Computed values

Within HSE06 hybrid DFT, the (010) surface of In2B2PAs3 (Cm) (7.5 Å film) (remark: doubtful: it includes the strain energy of another functional's geometry) is found to have a surface energy σ of 0.3 J/m².

Within HSE06 hybrid DFT, the (101) surface of BaRh2Ge2 (I4/mmm) (7.9 Å film) (remark: doubtful: it includes the strain energy of another functional's geometry) is found to have a surface energy σ of 1.2 J/m².

Within MACE-MPA-0 (machine-learned potential), the (010) FeSb2 surface (Pnnm, No. 58) (12.9 Å film) is found to have a surface energy σ of 0.9 J/m².

Within WC, the (110) surface of Heusler TiCo2Al (Fm-3m) (6.1 Å film) (remark: doubtful: it includes the strain energy of another functional's geometry) is found to have a surface energy σ of 2.5 J/m².

the (001) BaAg4As2 surface (P4_2/mnm, No. 136) (6.4 Å film) was studied in GGA-PBEsol, where its surface energy σ equals 0.8 J/m².

The (010) surface of ScZrGe4 (Amm2) (7.6 Å film) was studied in r2SCAN meta-GGA, where its surface energy σ equals 1.6 J/m².

the (100) Na2TlPS4 surface (I-42m, No. 121) (14.1 Å film) was studied in GGA-PBEsol, where its surface energy σ equals 0.3 J/m².

the (010) AgCuAu2Sn2 surface (Cmme, No. 67) (19.9 Å film) was studied in r2SCAN+D3(BJ)+SOC (remark: doubtful: it includes the strain energy of another functional's geometry), where its surface energy σ equals 1.1 J/m².

the (100) Mg2YAu surface (Cmcm, No. 63) (10.9 Å film) was studied in PET-OMAD-S (machine-learned potential), where its surface energy σ equals 1.1 J/m².

The (100) surface of Au3Ge2 (P-1) (19.5 Å film) was studied in r2SCAN meta-GGA, where its surface energy σ equals 0.6 J/m².

Within PET-MAD-S 1.6 (machine-learned potential), the (110) Zr3Pd5 surface (P4/mmm, No. 123) (4.9 Å film) is found to have a surface energy σ of 1.6 J/m².

the (110) TiPd2In surface (Fm-3m, No. 225) (4.5 Å film) was studied in GGA-PBEsol, where its surface energy σ equals 1.4 J/m².

the (001) CaMgIn surface (Pnma, No. 62) (8.7 Å film) was studied in HSE06 hybrid DFT (remark: doubtful: it includes the strain energy of another functional's geometry), where its surface energy σ equals 0.8 J/m².

Within HSE06 hybrid DFT, the (110) Co4Pt5Zn surface (P4/mmm, No. 123) (7.6 Å film) (remark: doubtful: it includes the strain energy of another functional's geometry) is found to have a surface energy σ of 1.8 J/m².

Within HISS, the (11-20) Pd2NiGe4 surface (R-3m, No. 166) (9.6 Å film) (remark: doubtful: it includes the strain energy of another functional's geometry) is found to have a surface energy σ of 1.0 J/m².

Within GGA-PBEsol, the (11-20) CaRhSb2 surface (R3m, No. 160) (4.3 Å film) is found to have a surface energy σ of 0.9 J/m².